First-principles data

Compound & Case & Theory & Remark & Result \\
\hline
pristine Ru(0001) slab & band of the symmetric Si-C stretch of CH3 bonded to Ru and Si (one mode per cell) at the reacting site before the step SiMe3* → SiMe2* + Me* (earlier: SiMe3(NMe2) dissociates at its bond to NMe2), cell area 1.0 nm² & DFT-PBEsol & such values missed their lab check in r2SCAN+rVV10 & harmonic frequency 560 cm-1 \\
OH-terminated α-cristobalite SiO$_{2}$(101) with 4.9 single Si-OH groups per nm² & band of the antisymmetric Si-C stretch of CH3 bonded to Si (mixed with the rock of CH3 bonded to Si; 2 modes per cell) at the reacting site before the step O-SiMe3* + AlCl3 → O-AlCl2* + SiMe3Cl (earlier: SiMe3(NMe2) binds at O-H and loses NMe2 as HNMe2), cell area 1.6 nm² & rev-vdW-DF2 & such values missed their lab check in r2SCAN+rVV10; less sure, as it couples to atoms that were held & intensity-weighted centroid of the harmonic frequencies 676 cm-1 \\
otherwise H-covered Si(111) & loss peak (mostly the Si-H stretch of SiH bonded to three Si) in the infrared difference spectrum (after less before, reacting groups only, field normal to the surface, 20 cm-1 line width) of the step SiHCl3(g) → SiHCl2* + Cl* (at two neighbouring top atoms (bare Si and bare Si)), 1.2 nm² cell & r2SCAN+rVV10 & the product may have lower forms & harmonic frequency 2148 cm-1 \\
clean β-Si$_{3}$N$_{4}$(0001) surface & band of the Si-C stretch of CH3 bonded to two Si (one mode per cell) at the reacting site after the step SiMe3(NMe2) → SiMe3* + NMe2*, cell area 1.5 nm² & r2SCAN+rVV10 & such values missed their lab check in r2SCAN+rVV10; the product may have lower forms; less sure, as it couples to atoms that were held & harmonic frequency 628 cm-1 \\